Computed values

Compound & Case & Functional & Remark & out-of-plane IR intensity per cell [km/mol] \\
\hline
α-cristobalite SiO$_{2}$(101) surface with 4.9 single silanol groups per nm² & band of the symmetric Hf-O stretch of O bonded to C and Hf (mixed with the O-C stretch of CH3 bonded to O; one mode per cell) at the reacting site after the step O-Hf(OMe)3* + H2S → O-Hf(OMe)2(SH)* + MeOH (earlier: Hf(OMe)4 monomer binds at O-H and loses OMe as MeOH), cell area 1.6 nm² & r2SCAN+rVV10 & not checked against measurements; the product may have lower forms; less sure, as it couples to atoms that were held & 12 \\